Calculated properties

the reaction C2H2* → CHC* + H* on Rh(100) by RPBE//rev-vdW-DF2 (remark: not checked against measurements) → reaction energy (each species adsorbed separately) 0.16 eV
the reaction SiH4* → SiH3* + H* on Si-terminated tetragonal MoSi2(112) precovered with 3.6 (Cp) per nm², 1.65 nm² cell by RPBE//rev-vdW-DF2 (remark: not checked against measurements; the layer rearranges into a higher form than its reference, and a lower one may exist; the search may have missed a lower arrangement of the layer) → reaction energy (each species adsorbed separately) 0.22 eV
bare bixbyite Y2O3(111), ligand transfer O* + NbCl5 → O-NbCl4* + Cl*, which hands Cl to a top Y atom (originally bonded to 5 O), 1.94 nm² cell by rev-vdW-DF2//r²SCAN+rVV10 (remark: not checked against measurements; the ligand ends on another atom) → reaction energy (from the separated reactants to the product) -3.86 eV, reaction energy (from the separated reactants to the product, at the best site found) -4.32 eV
reaction cod* + O* → cyclo[CH2CH2CHCHCH2CHCHCH]* + OH* on Pt(111), cod: 1,5-cyclooctadiene by r²SCAN+rVV10//rev-vdW-DF2 (remark: not checked against measurements) → reaction energy (each species adsorbed separately) -0.34 eV
loss of one Cl atom from adsorbed Zn(C2H5)2Cl to the W(110) surface, leaving Zn(C2H5)2* and Cl* by RPBE//rev-vdW-DF2 (remark: this method puts whole depositions too far uphill; a bond is so stretched that an adsorbate may be little more than its pieces) → reaction energy (each species adsorbed separately) -1.23 eV
otherwise clean germanium (001)-(2×1) surface, reaction AsH2* → AsH* + H* (decomposition of an adsorbed fragment; the group's H moves to a surface Ge atom that is bonded to its site, and its As atom bonds to a surface Ge atom that is bonded to its site) at neighbouring atoms of two dimers in one row (Ge-AsH2 and Ge-H), 2.56 nm² supercell by RPBE//r²SCAN+rVV10 (remark: not checked against measurements) → reaction energy -0.04 eV, reaction energy (to the product, at the best site found) -0.37 eV
AlH(a) → Al(a) + H(a) dissociation step on the Ni(111) facet by r²SCAN+rVV10//rev-vdW-DF2 (remark: this method puts whole depositions too far uphill) → reaction energy (each species adsorbed separately) -0.08 eV
surface reaction CHCC_ads → CH_ads + C2_ads at the Si/Ti-terminated (0001) surface of Ti5Si3 by r²SCAN+rVV10//rev-vdW-DF2 (remark: not checked against measurements; run without spin, with rev-vdW-DF2's change with spin added; the program warned about an electronic state; an adsorbed atom has sunk below the surface) → reaction energy (each species adsorbed separately) -1.66 eV
surface step SiH3CH3* → CH3* + SiH3* on Si-terminated tetragonal WSi2(112) with a preadsorbed W coverage of 18.5 nm⁻², supercell area of 1.24 nm² by RPBE//rev-vdW-DF2 (remark: not checked against measurements; an adsorbed state may be short-lived; it may split as it lands; the layer is metastable) → reaction energy (each species adsorbed separately) -0.71 eV
elementary step Ni(CH2CHCH)* → CH2CHCH* + Ni* on an Al/Ni-terminated NiAl(110) slab carrying 6.4 preadsorbed Al(CH3) per nm², supercell area of 0.94 nm² by rev-vdW-DF2 (remark: this method puts whole depositions too far uphill; the layer rearranges into a higher form than its reference, and a lower one may exist; an adsorbed state may be short-lived) → reaction energy (each species adsorbed separately) -0.08 eV
reaction H2* + I* → HI* + H* on Si-terminated ZrSi2(021) (axes c < a < b) by r²SCAN+rVV10//rev-vdW-DF2 (remark: not checked against measurements) → reaction energy (each species adsorbed separately) 1.05 eV
Si0.5Ge0.5(100)-(2×1), with one F on each dimer atom, etch step (*Si)SiF3 + F(g) → *Si• + SiF4(g) (F• breaking the last Si-Si back bond; once the site has reacted with 2 F2), at a site where one Si atom starts bonded to F at 1.56, F at 1.58, F at 1.59, Si at 2.34 Å, 1.22 nm² cell by HSE06-D3(BJ)//r²SCAN+rVV10 (remark: not checked against measurements; one random arrangement of the alloy) → reaction energy (from the separated reactants to the separated products) -4.12 eV
the reaction Al(CH3CH(CH2)CH3)2(hfac)* → Al(CH3CH(CH2)CH3)(hfac)* + CH3CH(CH2)CH3* on Al/Cu-terminated η2-CuAl(001) (axes b < c < a), hfac: hexafluoroacetylacetonate by r²SCAN+rVV10//rev-vdW-DF2 (remark: this method puts whole depositions too far uphill) → reaction energy (each species adsorbed separately) -0.77 eV
the reaction SiN(CH3)2* + H* → HN(CH3)2* + Si* on Co/Si-terminated CoSi2(110) by optB88-vdW//rev-vdW-DF2 (remark: not checked against measurements) → reaction energy (each species adsorbed separately) 0.17 eV
reaction CpH* → cyclo[CCH2CHCHCH]* + H* on Hf/N-terminated HfN(100) by RPBE//rev-vdW-DF2 (remark: not checked against measurements) → reaction energy (each species adsorbed separately) 0.65 eV
decomposition of surface-bound SiH2I2 to surface-bound SiH2I and I on Si-terminated TaSi2(10-12) bearing an I precoverage of 6.5 per nm², supercell area of 1.53 nm² by RPBE//rev-vdW-DF2 (remark: not checked against measurements; the surface itself rearranges; an adsorbed state may be short-lived; it may split as it lands; the layer rearranges into a higher form than its reference, and a lower one may exist; the search may have missed a lower arrangement of the layer) → reaction energy (each species adsorbed separately) 2.88 eV
OH-terminated amorphous SiO2 (4.1 OH nm⁻²), reaction (O)2AlCl* + H2O → (O)2Al(OH)* + HCl (co-reactant's ligand exchange; following O-H* + AlCl3 → O-AlCl2* + HCl and then O-H* + O-AlCl2* → (O)2AlCl* + HCl; the grafted Al is bonded to two O and one OH of the surface), cell area 1.45 nm² by rev-vdW-DF2//r²SCAN+rVV10 (remark: not checked against measurements; one patch of a glass that a learned potential made) → reaction energy (from the separated reactants to the separated products) 0.46 eV, reaction energy (from the separated reactants to the separated products, at the best site found) 0.22 eV, reaction energy (from the separated reactants to the adsorbed products, before desorption) 0.23 eV, desorption energy of the gaseous product 0.23 eV
the reaction HCOOH* → COOH* + H* on Mo(321) precovered with 5.4 I per nm², 1.11 nm² cell by optB88-vdW//rev-vdW-DF2 (remark: not checked against measurements; the layer rearranges into a higher form than its reference, and a lower one may exist) → reaction energy (each species adsorbed separately) -0.54 eV
the reaction cyclo[C(CH)CHCHCHCH]* → CHCHCHCHCCH* on Ir(100) by optB88-vdW//rev-vdW-DF2 (remark: not checked against measurements) → reaction energy (each species adsorbed separately) -0.37 eV
Si(100)-(2×1) surface with every surface dimer terminated by one Cl per atom, etch step (*Si)2(*SiCl)CCl + Cl(g) → (*Si)(*SiCl)CCl2 + *Si• (Cl• breaking the C-Si back bond, from the C side; C in place of the reacting Si atom), 1.18 nm² supercell by r²SCAN+rVV10 (remark: not checked against measurements; other bonds change too; without the halogen atom's spin-orbit coupling) → reaction energy (from the separated reactants to the product) -1.40 eV
the reaction Al(CH3)2F* → Al(CH3)F* + CH3* on Al-terminated D023-ZrAl3(110) by optB88-vdW//rev-vdW-DF2 (remark: this method puts whole depositions too far uphill) → reaction energy (each species adsorbed separately) -0.03 eV
HfCl4* + SiH3* → HfCl3* + SiH3Cl* over Si-terminated HfSi(210), with the axes ordered b < c < a by optB88-vdW//rev-vdW-DF2 (remark: this method puts whole depositions too far uphill) → reaction energy (each species adsorbed separately) 0.53 eV
N2O* → N2* + O* on Ru(0001) already carrying 2.9 × 10¹⁴ CH2CHCH2/cm², supercell area of 1.02 nm² by RPBE//rev-vdW-DF2 (remark: not checked against measurements) → reaction energy (each species adsorbed separately) -2.91 eV
the reaction Al(Me-amd)(C2H5)2* → Al(C2H5)2* + Me-amd* on Al/Ru-terminated RuAl(110), Me-amd: N,N'-dimethylacetamidinate by r²SCAN+rVV10//rev-vdW-DF2 (remark: this method puts whole depositions too far uphill; the slab's lower magnetic state isn't used) → reaction energy (each species adsorbed separately) 0.08 eV
GaN(0001) with adsorbed H, reaction GeH4(g) + H* → GeH3* + H2(g) (exchange with a surface group; the molecule's H atom bonds to the surface group's H atom, and the rest of the molecule stays on the surface) at a surface Ga atom, θ_H = 0.75 ML, cell area 1.05 nm² by RPBE//r²SCAN+rVV10 (remark: not checked against measurements) → reaction energy (from the separated reactants to the separated products) 0.03 eV, reaction energy (from the separated reactants to the adsorbed products, before desorption) 0.23 eV, desorption energy of the gaseous product -0.20 eV
(0001) LaF3, ligand transfer F* + MoO2Cl2 → Cl* + MoO2FCl, which hands Cl to a top La atom (originally bonded to 9 F), 1.33 nm² supercell by HSE06-D3(BJ)//r²SCAN+rVV10 (remark: not checked against measurements; other bonds change too) → reaction energy (from the most strongly bound state found to the separated products) 1.43 eV
a-WO3, reaction W-O + H2O → W-OH + H-O of one molecule with one W-O bond, typical site: r(W–O) = 1.69 Å, attacked W bonded to 5 O, leaving O bonded to 1 W by PBE0-D3(BJ) on r²SCAN+rVV10 geometries (remark: the same calculation in r2SCAN+rVV10 missed its lab check on reaction energies; a learned potential made the glass; its cells are open ones, with large voids; the search is unsure in glasses with a metal; the attacked bond doesn't fully break) → reaction energy (from the free gas and the empty glass, negative if favourable) 0.04 eV
CF2CCHC(CF2)OH* dissociating to CF2CCHC(CF2)O* + H* on Al/Cu-terminated θ-CuAl2(101) by optB88-vdW//rev-vdW-DF2 (remark: not checked against measurements) → reaction energy (each species adsorbed separately) -0.97 eV
reaction Mo(C6H6)* → Mo(cyclo[CCHCHCHCHCH])* + H* on Si-terminated Mo5Si3(110) by RPBE//rev-vdW-DF2 (remark: this method puts whole depositions too far uphill) → reaction energy (each species adsorbed separately) 0.97 eV
a-La2Si2O7, reaction Si-O + H2 → Si-H + H-O of one molecule with one Si-O bond, minimum encountered when sampling such bonds by PBE0-D3(BJ) on r²SCAN+rVV10 geometries (remark: the same calculation in r2SCAN+rVV10 missed its lab check on reaction energies; a learned potential made the glass; the search is unsure in glasses with a metal) → reaction energy (from the free gas and the empty glass, negative if favourable) 0.38 eV
amorphous Si3N4 slab bearing 4.3 NH2 and 4.3 NH per square nanometer of surface, etch step (*N)2(*NH)Si(NH2) + HF(g) + H2O(g) → (*N)(*NH)SiF(NH2) + *NH + H2O(g) (HF breaking the Si-N back bond (to *N), with H2O as the proton's relay), at the Si atom initially coordinated to four N atoms at 1.71, 1.71, 1.81 and 1.85 Å, breaking the 1.81 Å bond, 1.16 nm² supercell by HSE06-D3(BJ)//r²SCAN+rVV10 (remark: not checked against measurements; its edge-sharing tetrahedra may be unusually reactive; one patch of a glass that a learned potential made; one site of one small amorphous model; the surface is metastable, as it has a lower form) → reaction energy (from the separated reactants to the separated products) -1.18 eV, reaction energy (from the separated reactants to the adsorbed products, before desorption) -1.70 eV
the reaction AlH(CH3)2* → AlH(CH3)* + CH3* on Al/Co-terminated CoAl(110) precovered with 3.3 CH2CHCH2 per nm², 0.91 nm² cell by optB88-vdW//rev-vdW-DF2 (remark: this method puts whole depositions too far uphill) → reaction energy (each species adsorbed separately) -0.62 eV